Calculations on RbKCoO3 (space group P21/m) with r2SCAN+U yield a formation energy from the elements of -1.39 eV per atom. Calculations on KCu3Te3 (space group Fmmm) with r2SCAN+rVV10 yield a formation energy from the elements of -0.37 eV per atom.